First-principles data

When the transition structure for formation of RhHCl2 and SiHCl3 via gas-phase ligand exchange of RhCl3 with SiH2Cl2 (singlet path) is calculated with ωB97X-D3(BJ), the length of the forming Si–Cl bond is 2.98 Å and the Mayer bond order of the forming Si-Cl bond is 0.11.